Simulation summary

Compound  Symmetry  System  Method  Result
VTi2TaSi4  Pmmm, no. 47  (001) in-plane biaxial strain of -1.2%  GGA-PBE  longest distance from Si to its first shell of neighbours 2.931 Å; strain normal to the (001) plane 1.223 %
open-framework elemental silicon (Si24)  -  (100) in-plane biaxial strain of +3%  GGA-PBEsol  longest distance from Si to its first shell of neighbours 2.435 Å; strain normal to the (100) plane -1.203 %
TaTiGe2Si2  F222, no. 22  uniaxial strain ε = -2.25% along [100]  r²SCAN  longest distance from Si to its first shell of neighbours 3.324 Å; mean transverse strain 0.377 %
SnSi3O8  Pmm2, no. 25  uniaxial strain ε = +2% along [001]  GGA-PBE  longest distance from Si to its first shell of neighbours 1.926 Å; mean transverse strain -0.695 %